DFT results

Compound & Symmetry & Case & Theory & Remark & Defect formation energy [eV] \\
\hline
orthorhombic MgAlB4 & Immm & neutral V_Al defect, 24-atom cell, from the pure elements & LDA & doubtful: it includes the strain energy of another functional's geometry & 2.3 \\
Ag2In3 & P-3m1 & neutral Ag vacancy, 30-atom cell, In-rich & SevenNet-l3i5 (machine-learned potential) & - & 0.0 \\
cubic trizirconium tetranitride & I-43d & neutral V_Zr defect, 28-atom cell, Zr-rich & GGA-PBEsol & - & 11.4 \\
trigonal TiSiC2 & P3m1 & neutral Ti_Si defect (site 2 of 2), under -1.5% of biaxial strain in the (0001) plane (on the ordered crystal's own axes), 32-atom cell, from the pure elements & AM05 & doubtful: it includes the strain energy of another functional's geometry & 0.7 \\
alpha-GeTe & R3m & neutral Ge vacancy, 32-atom cell, Te-rich & GGA-PBE & - & 0.7 \\
rhombohedral InAlS3 & R-3 & neutral V_In defect, 30-atom cell, from the pure elements & GGA-PBE & - & 4.8 \\
tetragonal Hf2GeSiO8 & I-4 & neutral V_O defect (next to 1 Ge), 24-atom cell, from the pure elements & GGA-PBEsol & - & 3.9 \\
delta′-dititanium nitride & I41/amd & neutral V_N defect, 30-atom cell, N-rich & SevenNet-l3i5 (machine-learned potential) & - & 4.9 \\
tetragonal MoWO6 & P4mm & neutral W_Mo defect, 32-atom cell, from the pure elements & PET-OMAD-S (machine-learned potential) & - & -0.9 \\
Zr3Si3N8 & R3 & neutral Cu interstitial, 28-atom cell, from the pure elements & optB88-vdW & doubtful: it includes the strain energy of another functional's geometry & 3.6 \\
rhombohedral Co4GeSi3 & R3 & neutral Co_Ge defect, 32-atom cell, from the pure elements & GGA-PBEsol & doubtful: it includes the strain energy of another functional's geometry & 1.4 \\
monoclinic YSc2N3 & P2/m & neutral V_N defect (site 3 of 4), 24-atom cell, from the pure elements & r²SCAN & - & 4.0 \\